Relaxed structures from a DFT study of N on O's site near the interface of SiO2 on the polar faces of GaN

They can include metastable forms and reference structures, such as a clean host or a free molecule. Learned potentials proposed many of the starting structures, and made any amorphous part.

A periodic cell (Ga79H6N76O72Si33, charge +1, net moment 2 μB), relaxed in HSE06:
266
Lattice="11.4786 0 0 -0.4415 11.4701 0 0.483 -0.349 25.1699" pbc="T T T"
N 2.31 8.859 0.444
N 8.465 7.218 0.513
N 4.595 11.127 0.611
N 9.388 4.196 0.702
N 6.254 4.893 0.749
N 3.228 5.74 0.723
N 0.126 6.491 0.726
N 5.416 8.025 0.694
N 1.898 0.476 0.838
N 10.718 9.579 0.827
N 7.723 10.366 0.848
N 10.319 1.201 0.909
N 7.202 1.937 0.902
N 1.015 3.478 0.856
N 4.115 2.73 0.973
Ga 4.079 9.359 1.232
Ga 8.021 5.445 1.273
Ga 1.886 7.07 1.279
Ga 10.262 7.749 1.263
Ga 7.204 8.559 1.334
Ga 1.034 10.103 1.325
Ga 6.763 0.127 1.399
Ga 3.723 0.895 1.373
Ga 8.982 2.446 1.444
Ga 2.768 4.004 1.45
Ga 11.128 4.75 1.373
Ga 5.002 6.214 1.381
Ga 0.568 1.715 1.506
Ga 5.885 3.197 1.531
Ga 9.458 10.9 1.498
N 10.255 7.785 3.246
N 4.095 9.327 3.223
N 3.681 0.898 3.339
N 11.15 4.732 3.325
N 8.062 5.504 3.257
N 4.989 6.265 3.316
N 1.902 7.055 3.253
N 7.193 8.545 3.281
N 1.026 10.08 3.28
N 6.754 0.129 3.35
N 0.587 1.685 3.421
N 8.955 2.447 3.391
N 5.871 3.2 3.44
N 2.77 3.986 3.376
N 9.42 10.854 3.417
Ga 0.123 6.531 3.909
Ga 8.51 7.269 3.939
Ga 5.418 8.057 3.928
Ga 2.352 8.824 3.934
Ga 10.745 9.549 3.948
Ga 1.913 0.385 3.973
Ga 10.291 1.178 4.027
Ga 7.194 1.91 4.014
Ga 4.088 2.689 4.009
Ga 1.002 3.482 4.002
Ga 9.378 4.249 3.968
Ga 6.319 5.006 3.984
Ga 3.22 5.779 3.954
Ga 7.639 10.323 3.975
Ga 4.547 11.086 3.968
N 1.898 0.385 5.921
N 7.177 1.92 5.947
N 1 3.466 5.93
N 9.374 4.249 5.915
N 6.308 5.006 5.928
N 3.232 5.766 5.896
N 0.13 6.525 5.878
N 8.508 7.28 5.9
N 5.429 8.053 5.897
N 2.354 8.831 5.893
N 10.751 9.56 5.899
N 7.639 10.326 5.927
N 4.549 11.092 5.928
N 10.289 1.167 5.97
N 4.081 2.697 5.955
Ga 8.943 2.456 6.538
Ga 11.15 4.735 6.531
Ga 1.909 7.04 6.504
Ga 10.273 7.793 6.535
Ga 9.418 10.822 6.543
Ga 6.76 0.132 6.567
Ga 3.655 0.896 6.556
Ga 0.597 1.676 6.565
Ga 5.862 3.22 6.558
Ga 2.754 3.998 6.556
Ga 8.057 5.512 6.591
Ga 4.987 6.274 6.572
Ga 7.192 8.549 6.569
Ga 4.116 9.312 6.573
Ga 1.018 10.082 6.571
N 1.931 7.042 8.431
N 6.769 0.137 8.523
N 3.647 0.9 8.507
N 0.609 1.667 8.521
N 8.925 2.453 8.465
N 5.848 3.228 8.505
N 2.722 4.008 8.496
N 11.144 4.713 8.474
N 4.993 6.269 8.535
N 10.266 7.795 8.489
N 7.202 8.554 8.534
N 4.131 9.312 8.549
N 1.019 10.089 8.546
N 9.437 10.809 8.493
N 8.035 5.507 8.555
Ga 10.271 1.172 9.009
Ga 0.162 6.518 8.996
Ga 7.169 1.946 9.127
Ga 4.053 2.728 9.059
Ga 9.375 4.22 9.126
Ga 2.335 8.792 9.133
Ga 4.552 11.131 9.117
Ga 1.909 0.392 9.215
Ga 0.98 3.459 9.18
Ga 6.269 4.984 9.239
Ga 3.218 5.77 9.173
Ga 8.515 7.28 9.193
Ga 5.467 8.021 9.199
Ga 10.75 9.542 9.197
Ga 7.677 10.339 9.161
N 10.236 1.184 10.886
N 3.99 2.757 10.947
N 0.224 6.519 10.863
N 7.129 1.954 11.078
N 9.358 4.205 11.067
N 3.23 5.763 11.097
N 2.375 8.798 11.084
N 7.744 10.368 11.111
N 4.539 11.148 11.104
N 0.902 3.429 11.205
N 8.514 7.266 11.173
N 5.489 8.048 11.224
N 10.793 9.486 11.239
N 1.93 0.402 11.272
N 6.22 4.955 11.257
Ga 4.131 9.336 11.45
Ga 11.106 4.841 11.595
Ga 6.801 0.158 11.691
Ga 3.743 1.04 11.706
Ga 0.439 1.575 11.685
Ga 8.926 2.414 11.656
Ga 5.723 3.117 11.713
Ga 10.351 7.598 11.653
Ga 9.544 10.908 11.662
Ga 2.718 3.998 11.785
Ga 8.024 5.447 11.772
Ga 1.896 6.997 11.772
Ga 7.277 8.617 11.869
Ga 1.096 10.032 11.9
Ga 4.913 6.266 11.953
O 10.636 6.038 13.054
O 10.973 0.339 13.173
O 4.885 2.057 13.209
H 2.728 3.94 13.319
H 1.682 6.932 13.288
O 6.662 -0.151 13.441
O 8.961 2.003 13.424
O 8.194 5.303 13.567
O 7.425 8.95 13.664
O 1.473 9.767 13.653
O 4.761 6.381 13.787
Si 9.845 0.939 14.237
Si 9.616 5.579 14.24
Si 7.107 10.367 14.376
O 8.521 11.131 14.736
Si 4.956 2.425 14.803
O 6.047 3.639 14.898
Si 2.38 9.487 14.929
O 3.571 10.607 14.936
O 10.158 4.261 14.98
O 3.117 8.056 14.952
Si 3.918 6.666 15.126
O 9.626 6.822 15.282
O 3.509 2.891 15.356
O 2.829 5.468 15.388
O 10.592 1.685 15.465
O 5.414 1.19 15.743
O 0.986 3.497 15.738
O 6.141 10.243 15.695
Si 10.892 3.204 15.943
Si 4.771 11.064 15.911
Si 2.5 3.998 15.961
O 7.362 5.854 16.046
Si 6.771 4.328 16.17
O 1.543 9.626 16.296
Si 8.523 6.948 16.437
O 4.793 6.801 16.532
O 7.896 3.311 16.714
O 8.209 8.532 16.659
O 10.502 9.93 16.85
O 5.622 4.455 17.317
O 10.343 3.343 17.483
Si 0.493 9.638 17.483
Si 9.032 9.667 17.478
O 4.273 10.76 17.452
O 2.656 4.039 17.564
O 8.114 10.988 17.681
Si 5.272 5.954 17.844
O 9.103 6.481 17.873
Si 8.814 3.228 18.049
O 0.502 8.224 18.287
O 0.934 10.837 18.515
O 6.587 6.448 18.695
O 8.549 1.847 18.836
Si 2.72 4.926 18.89
O 4.045 5.847 18.897
Si 8.062 0.333 18.995
O 9.391 9.227 19.002
Si 4.563 11.083 18.98
O 8.346 4.379 19.096
O 1.418 5.845 19.105
Si 8.12 5.986 19.063
O 6.451 0.239 19.167
N 4.027 1.138 19.323
Si 0.942 7.324 19.556
O 2.823 3.783 20.042
O 4.075 9.944 19.994
Si 1.217 -0.156 20.052
O 1.667 1.411 20.248
O 2.225 8.046 20.223
O 8.198 11.114 20.341
Si 3.027 2.258 20.385
Si 9.454 10.104 20.364
O 8.575 6.639 20.456
O 10.742 11.076 20.506
O 11.202 7.136 20.616
Si 2.875 9.323 20.952
O 1.78 10.511 21.012
Si 9.751 7.362 21.298
O 9.479 8.952 21.47
O 4.03 2.183 21.609
O 5.336 0.032 22.36
O 3.25 8.88 22.453
Si 4.862 1.479 22.828
O 9.652 6.761 22.816
O 5.719 8.953 23.407
O 6.072 2.257 23.546
O 4.925 4.469 23.506
O 11.068 4.611 23.539
O 1.141 7.652 23.522
O 9.807 2.245 23.61
O 8.379 4.425 23.637
O 2.343 5.044 23.558
O 1.12 1.161 23.707
O 6.978 6.563 23.663
O 7.79 -0.254 23.802
O 4.285 6.908 23.814
O 8.314 8.638 23.83
Si 2.317 8.689 23.801
O 1.723 10.211 23.847
Ga 5.611 10.687 23.805
O 9.909 10.656 23.831
O 3.677 1.108 23.918
Ga 0.781 5.9 23.945
Si 8.531 7.054 23.949
Ga 6.618 4.031 23.975
Ga 10.855 0.896 24.114
Si 9.806 3.78 24.05
Si 3.787 5.382 24.103
Si 5.743 7.56 24.1
Si 2.326 0.289 24.257
Si 8.448 10.169 24.254
H 7.659 1.555 25.048
H 1.51 3.081 25.004
H 11.14 9.347 24.982
H 4.661 2.405 25.13

A periodic cell (Ga79H6N76O72Si33, charge +3), relaxed in HSE06:
266
Lattice="11.4786 0 0 -0.4415 11.4701 0 0.483 -0.349 25.1699" pbc="T T T"
N 8.45 7.253 0.476
N 2.318 8.809 0.478
N 9.397 4.187 0.658
N 6.265 4.877 0.734
N 3.255 5.713 0.717
N 0.13 6.454 0.726
N 5.406 8.026 0.701
N 1.996 0.435 0.797
N 1.042 3.452 0.844
N 10.719 9.563 0.813
N 7.702 10.411 0.82
N 4.598 11.092 0.835
N 10.385 1.183 0.861
N 7.22 1.916 0.912
N 4.127 2.678 0.938
Ga 8.037 5.447 1.245
Ga 10.265 7.728 1.25
Ga 1.889 7.017 1.299
Ga 7.202 8.582 1.332
Ga 4.063 9.292 1.342
Ga 1.042 10.064 1.336
Ga 9.022 2.428 1.41
Ga 2.795 3.977 1.441
Ga 11.136 4.713 1.374
Ga 5.021 6.201 1.385
Ga 6.798 0.135 1.518
Ga 3.735 0.885 1.497
Ga 0.63 1.676 1.481
Ga 5.9 3.182 1.534
Ga 9.464 10.893 1.466
N 8.073 5.488 3.234
N 10.261 7.762 3.234
N 11.159 4.7 3.317
N 5.002 6.247 3.317
N 1.908 7.024 3.263
N 7.198 8.539 3.278
N 4.095 9.293 3.293
N 1.035 10.059 3.285
N 6.768 0.114 3.426
N 3.687 0.883 3.412
N 0.61 1.652 3.398
N 8.971 2.422 3.364
N 5.88 3.179 3.439
N 2.79 3.958 3.366
N 9.424 10.837 3.391
Ga 0.123 6.502 3.909
Ga 8.516 7.251 3.933
Ga 10.743 9.529 3.943
Ga 1.911 0.357 4.008
Ga 10.305 1.156 4.017
Ga 7.216 1.907 4.038
Ga 4.103 2.682 4.047
Ga 1.016 3.453 3.994
Ga 9.385 4.225 3.957
Ga 6.333 4.987 3.984
Ga 3.231 5.753 3.96
Ga 5.435 8.029 3.96
Ga 2.343 8.79 3.966
Ga 7.662 10.301 4.007
Ga 4.556 11.059 4.024
N 1.897 0.358 5.946
N 1.004 3.44 5.923
N 9.374 4.222 5.906
N 6.312 4.981 5.928
N 3.236 5.741 5.899
N 0.13 6.499 5.876
N 8.507 7.257 5.896
N 5.436 8.028 5.923
N 2.351 8.804 5.915
N 10.746 9.539 5.896
N 10.291 1.142 5.965
N 7.183 1.901 5.966
N 4.088 2.676 5.983
N 7.646 10.301 5.951
N 4.552 11.066 5.97
Ga 8.949 2.434 6.547
Ga 11.15 4.707 6.527
Ga 1.908 7.009 6.511
Ga 10.274 7.768 6.531
Ga 6.768 0.111 6.588
Ga 3.655 0.873 6.579
Ga 0.593 1.656 6.57
Ga 5.871 3.202 6.579
Ga 2.751 3.977 6.564
Ga 8.061 5.486 6.589
Ga 4.99 6.244 6.581
Ga 7.199 8.525 6.59
Ga 4.114 9.282 6.597
Ga 1.011 10.052 6.582
Ga 9.422 10.8 6.561
N 1.93 7.013 8.437
N 3.644 0.871 8.533
N 0.599 1.644 8.524
N 8.918 2.426 8.476
N 5.849 3.202 8.527
N 2.716 3.986 8.501
N 11.137 4.684 8.473
N 4.989 6.24 8.544
N 10.264 7.768 8.485
N 9.426 10.783 8.518
N 6.767 0.111 8.552
N 8.034 5.477 8.554
N 7.203 8.534 8.561
N 4.124 9.285 8.579
N 1.007 10.057 8.552
Ga 10.265 1.15 9.018
Ga 0.159 6.489 8.992
Ga 7.166 1.92 9.146
Ga 4.047 2.709 9.058
Ga 9.371 4.192 9.133
Ga 2.32 8.762 9.143
Ga 4.551 11.101 9.129
Ga 1.889 0.361 9.204
Ga 0.975 3.435 9.181
Ga 6.269 4.964 9.248
Ga 3.213 5.744 9.183
Ga 8.52 7.244 9.187
Ga 5.462 7.989 9.205
Ga 10.742 9.508 9.203
Ga 7.668 10.318 9.191
N 10.224 1.16 10.896
N 3.976 2.735 10.947
N 0.22 6.491 10.857
N 7.113 1.916 11.112
N 9.349 4.168 11.082
N 3.222 5.737 11.111
N 2.354 8.773 11.098
N 0.897 3.404 11.207
N 8.515 7.224 11.165
N 5.48 8.019 11.234
N 10.774 9.456 11.248
N 7.712 10.355 11.186
N 4.534 11.116 11.154
N 1.904 0.367 11.254
N 6.213 4.937 11.27
Ga 4.11 9.292 11.447
Ga 3.693 1.01 11.636
Ga 11.102 4.815 11.59
Ga 6.77 0.138 11.724
Ga 0.435 1.558 11.683
Ga 8.918 2.381 11.672
Ga 5.708 3.107 11.708
Ga 10.349 7.563 11.659
Ga 9.547 10.887 11.661
Ga 2.705 3.975 11.795
Ga 8.019 5.413 11.788
Ga 1.881 6.966 11.782
Ga 7.276 8.552 11.834
Ga 1.075 10.006 11.912
Ga 4.898 6.241 11.971
O 10.63 6.028 13.038
O 11.019 0.339 13.165
O 4.919 2.084 13.207
H 2.728 3.9 13.331
H 1.664 6.922 13.299
O 8.887 1.86 13.425
O 8.201 5.274 13.588
O 6.159 11.147 13.589
O 7.486 8.8 13.655
O 1.41 9.783 13.682
O 4.724 6.418 13.799
Si 9.884 0.894 14.226
Si 9.639 5.541 14.233
Si 7.282 10.134 14.482
O 3.68 10.597 14.633
O 8.614 11.017 14.694
Si 4.957 2.53 14.777
O 6.009 3.764 14.86
O 10.21 4.198 14.902
Si 2.417 9.547 14.887
O 3.076 8.088 14.97
Si 5.125 11.19 14.956
Si 3.873 6.691 15.138
O 9.678 6.761 15.297
O 3.534 2.919 15.416
O 2.795 5.479 15.395
O 10.583 1.647 15.466
O 5.487 1.197 15.567
O 6.174 10.189 15.7
O 1 3.448 15.766
Si 10.901 3.174 15.929
Si 2.49 4.015 15.998
O 7.315 5.994 16.013
Si 6.749 4.457 16.122
O 1.732 9.86 16.319
Si 8.542 7.011 16.394
O 4.733 6.846 16.546
O 8.326 8.636 16.504
O 7.899 3.443 16.608
O 10.619 10.016 16.775
O 5.62 4.527 17.296
O 10.312 3.341 17.449
Si 0.6 9.742 17.446
Si 9.141 9.746 17.384
O 2.621 4.093 17.602
O 8.194 11.055 17.552
Si 5.236 6.009 17.853
O 9.053 6.595 17.866
Si 8.764 3.286 17.97
O 3.935 1.368 18.241
O 0.581 8.296 18.194
O 0.954 10.901 18.552
O 8.391 1.899 18.71
O 6.548 6.511 18.696
Si 8.035 0.35 18.843
Si 2.684 4.99 18.917
O 4.026 5.882 18.923
O 9.448 9.302 18.913
O 6.414 0.116 18.995
O 8.316 4.432 19.025
Si 8.079 6.038 19.036
O 1.388 5.921 19.118
N 4.027 1.274 19.422
Si 0.913 7.412 19.513
Si 1.187 -0.103 20.08
Si 5.279 -0.054 20.089
O 2.769 3.873 20.109
O 2.178 8.143 20.214
O 4.132 9.988 20.197
O 8.178 11.173 20.211
O 1.548 1.487 20.263
Si 9.421 10.147 20.297
O 8.544 6.642 20.445
Si 2.857 2.363 20.529
O 11.146 7.274 20.549
O 10.727 11.072 20.54
Si 2.828 9.361 21.009
O 1.811 10.629 21.047
Si 9.696 7.42 21.261
O 9.337 8.997 21.399
O 5.582 0.575 21.531
O 3.64 2.255 21.918
O 3.206 8.903 22.496
Si 4.861 1.509 22.663
O 9.607 6.852 22.794
O 4.971 4.5 23.464
O 11.023 4.652 23.462
O 1.177 7.534 23.499
O 5.543 9.047 23.486
O 4.071 0.361 23.649
O 5.961 2.203 23.557
O 9.959 2.232 23.561
O 8.36 4.31 23.566
O 2.366 4.946 23.583
O 6.947 6.639 23.641
O 1.353 1.09 23.668
O 9.776 10.771 23.746
O 7.568 -0.227 23.777
O 4.245 6.911 23.809
Si 2.316 8.576 23.843
O 8.21 8.734 23.798
Si 8.496 7.162 23.925
O 1.583 10.047 23.915
Si 9.819 3.759 24.001
Ga 6.625 4.03 23.978
Ga 0.802 5.816 23.953
Ga 11.015 0.892 24.072
Si 3.804 5.357 24.099
Si 5.692 7.601 24.11
Si 2.458 0.087 24.218
Si 8.338 10.272 24.215
Ga 5.442 10.692 24.151
H 1.553 3.071 24.993
H 11.173 9.315 24.967
H 7.659 1.489 25.062
H 4.734 2.328 25.096

A periodic cell (Ga79H6N75O73Si33), relaxed in r2SCAN:
266
Lattice="11.4786 0 0 -0.4415 11.4701 0 0.483 -0.349 25.1699" pbc="T T T"
N 8.435 7.239 0.449
N 2.285 8.798 0.438
N 9.377 4.173 0.628
N 6.249 4.86 0.697
N 3.236 5.702 0.689
N 0.107 6.439 0.698
N 5.393 8.013 0.665
N 1.979 0.426 0.757
N 10.369 1.173 0.829
N 1.023 3.441 0.809
N 10.696 9.551 0.783
N 7.687 10.401 0.782
N 4.58 11.084 0.775
N 7.204 1.906 0.871
N 4.108 2.667 0.892
Ga 8.017 5.434 1.225
Ga 10.246 7.716 1.231
Ga 1.868 7.005 1.273
Ga 7.185 8.572 1.308
Ga 4.045 9.285 1.295
Ga 1.02 10.06 1.312
Ga 9.005 2.414 1.387
Ga 2.778 3.965 1.412
Ga 11.117 4.7 1.352
Ga 5.005 6.188 1.355
Ga 9.444 10.884 1.441
Ga 6.774 0.121 1.474
Ga 3.719 0.871 1.457
Ga 0.616 1.664 1.454
Ga 5.88 3.169 1.504
N 8.058 5.475 3.209
N 1.892 7.011 3.232
N 10.246 7.75 3.209
N 7.185 8.528 3.248
N 4.08 9.282 3.247
N 8.956 2.41 3.336
N 2.775 3.944 3.335
N 11.144 4.687 3.292
N 4.989 6.232 3.284
N 1.017 10.05 3.254
N 6.753 0.104 3.384
N 3.672 0.873 3.372
N 0.594 1.642 3.369
N 5.864 3.166 3.406
N 9.41 10.827 3.362
Ga 9.37 4.213 3.947
Ga 3.217 5.74 3.942
Ga 0.109 6.491 3.898
Ga 8.5 7.24 3.922
Ga 5.419 8.017 3.937
Ga 2.329 8.778 3.941
Ga 10.727 9.518 3.93
Ga 1.899 0.346 3.99
Ga 10.29 1.144 4.003
Ga 7.199 1.893 4.02
Ga 4.088 2.667 4.029
Ga 1.003 3.441 3.98
Ga 6.317 4.974 3.971
Ga 7.645 10.291 3.988
Ga 4.541 11.047 3.997
N 1.886 0.347 5.918
N 10.277 1.13 5.943
N 7.169 1.89 5.941
N 0.994 3.428 5.903
N 9.363 4.209 5.889
N 6.301 4.968 5.909
N 3.225 5.726 5.874
N 0.118 6.487 5.856
N 8.495 7.244 5.877
N 5.426 8.013 5.886
N 2.34 8.791 5.877
N 10.734 9.526 5.873
N 7.634 10.29 5.923
N 4.541 11.055 5.93
N 4.078 2.664 5.958
Ga 8.935 2.421 6.546
Ga 11.141 4.697 6.526
Ga 1.902 7.001 6.508
Ga 10.261 7.757 6.531
Ga 6.753 0.097 6.584
Ga 3.647 0.856 6.576
Ga 0.582 1.642 6.565
Ga 5.857 3.19 6.58
Ga 2.744 3.964 6.564
Ga 8.048 5.476 6.59
Ga 4.979 6.237 6.582
Ga 7.182 8.514 6.59
Ga 4.105 9.269 6.584
Ga 1.005 10.036 6.577
Ga 9.409 10.785 6.559
N 1.929 7.002 8.421
N 6.759 0.097 8.526
N 3.636 0.852 8.512
N 0.583 1.635 8.508
N 8.906 2.417 8.469
N 5.839 3.192 8.522
N 2.709 3.966 8.494
N 11.13 4.675 8.464
N 8.024 5.468 8.547
N 4.978 6.23 8.527
N 10.254 7.757 8.477
N 7.19 8.524 8.543
N 4.122 9.266 8.519
N 1.007 10.038 8.528
N 9.422 10.77 8.508
Ga 10.252 1.135 9.024
Ga 0.162 6.486 8.995
Ga 4.038 2.683 9.073
Ga 9.362 4.185 9.139
Ga 1.879 0.341 9.194
Ga 7.149 1.898 9.156
Ga 0.968 3.421 9.188
Ga 3.209 5.733 9.188
Ga 8.501 7.242 9.2
Ga 2.355 8.756 9.183
Ga 10.75 9.498 9.21
Ga 7.654 10.304 9.193
Ga 4.538 11.048 9.167
Ga 6.253 4.962 9.264
Ga 5.431 7.996 9.258
N 10.212 1.146 10.9
N 0.218 6.473 10.856
N 3.963 2.714 10.963
N 7.119 1.906 11.115
N 9.347 4.165 11.084
N 3.22 5.713 11.111
N 2.368 8.75 11.08
N 4.532 11.101 11.108
N 1.881 0.347 11.222
N 0.893 3.388 11.207
N 8.524 7.215 11.175
N 5.495 7.976 11.204
N 7.701 10.345 11.181
N 6.212 4.915 11.279
N 10.778 9.455 11.255
Ga 3.689 0.947 11.586
Ga 11.105 4.806 11.597
Ga 6.722 0.112 11.707
Ga 0.429 1.536 11.7
Ga 8.91 2.376 11.676
Ga 5.704 3.091 11.731
Ga 10.357 7.562 11.659
Ga 9.535 10.868 11.669
Ga 2.706 3.963 11.814
Ga 8.011 5.41 11.798
Ga 1.899 6.987 11.773
Ga 7.235 8.535 11.834
Ga 1.128 9.969 11.898
Ga 4.901 6.265 11.969
Ga 4.105 9.261 12.028
O 10.66 6.008 13.058
O 11.044 0.381 13.184
O 4.97 2.149 13.249
H 2.684 3.902 13.347
H 1.674 6.879 13.285
O 8.931 1.946 13.456
O 8.219 5.28 13.604
O 6.175 11.224 13.611
O 7.527 8.841 13.652
O 1.419 9.835 13.697
O 4.716 6.361 13.821
Si 9.905 0.941 14.241
Si 9.656 5.559 14.254
Si 7.289 10.185 14.461
O 8.629 11.063 14.694
Si 5.008 2.581 14.814
O 3.658 10.721 14.846
O 6.04 3.834 14.89
Si 2.454 9.583 14.885
O 10.223 4.244 14.985
O 3.087 8.106 15.007
Si 5.148 11.246 15.005
Si 3.88 6.707 15.153
O 9.691 6.812 15.29
O 10.594 1.677 15.505
O 3.575 2.95 15.453
O 2.801 5.502 15.474
O 5.582 1.267 15.607
O 6.212 10.223 15.71
O 1.024 3.462 15.835
Si 10.921 3.197 15.986
O 7.34 6.045 16.031
Si 2.525 4.024 16.064
Si 6.772 4.51 16.156
O 1.722 9.844 16.312
Si 8.57 7.057 16.407
O 7.927 3.496 16.644
O 4.76 6.882 16.56
O 8.342 8.673 16.554
O 10.628 10.052 16.758
O 5.648 4.572 17.334
Si 0.61 9.79 17.442
Si 9.171 9.794 17.409
O 10.326 3.352 17.511
O 8.252 11.117 17.587
O 2.668 4.075 17.671
Si 5.24 6.052 17.876
O 9.086 6.618 17.878
Si 8.769 3.316 18.017
O 0.567 8.354 18.217
O 0.95 10.952 18.529
O 6.562 6.564 18.712
O 8.374 1.94 18.761
Si 8.076 0.371 18.903
O 4.029 5.931 18.946
O 9.509 9.353 18.94
Si 2.682 5.028 18.955
O 1.37 5.965 19.011
Si 8.093 6.087 19.047
O 6.502 0.017 19.054
O 8.334 4.48 19.069
O 3.946 0.571 19.302
O 4.105 2.036 19.332
Si 0.921 7.433 19.494
Si 5.248 -0.15 20.029
Si 1.324 -0.038 20.067
O 2.67 4.039 20.243
O 2.201 8.095 20.233
O 8.75 -0.221 20.261
O 1.634 1.544 20.275
O 4.268 9.808 20.264
Si 9.544 10.212 20.325
Si 2.942 2.477 20.453
O 8.543 6.721 20.453
O 11.167 7.252 20.547
O 10.86 11.109 20.577
Si 2.889 9.318 21.003
O 1.887 10.594 21.032
Si 9.73 7.458 21.26
O 9.439 9.045 21.423
O 5.543 0.524 21.487
O 3.62 2.303 21.926
O 3.19 8.865 22.522
Si 4.839 1.5 22.577
O 9.628 6.847 22.785
O 11.007 4.623 23.43
O 5.961 2.154 23.507
O 9.924 2.207 23.535
O 8.336 4.288 23.527
O 4.943 4.448 23.454
O 1.096 7.543 23.482
O 5.555 9.038 23.452
O 4.048 0.347 23.608
O 1.335 1.108 23.639
O 2.339 4.96 23.556
O 6.949 6.626 23.602
O 7.557 -0.235 23.732
O 9.768 10.762 23.713
O 4.261 6.874 23.768
Si 2.245 8.584 23.82
O 8.213 8.723 23.758
Ga 6.602 3.966 23.944
Ga 0.766 5.812 23.924
Si 8.495 7.151 23.896
O 1.519 10.056 23.878
Ga 11.007 0.882 24.038
Si 9.796 3.738 23.973
Si 3.788 5.337 24.069
Si 5.689 7.588 24.071
Ga 5.406 10.707 24.069
Si 2.44 0.09 24.169
Si 8.323 10.263 24.175
H 11.145 9.301 24.935
H 7.645 1.481 25.018
H 4.707 2.316 25.047
H 1.532 3.058 24.956
